[GW (G0W0@r2SCAN)] Ca2ZrTiO6 (P4/mmm): calculated band gap = 3.58 eV